K₂TlVSe₄ [I4̄2m], at 1 GPa
functional: r2SCAN
remark: without LO-TO splitting
ω_max(Γ): 378 cm-1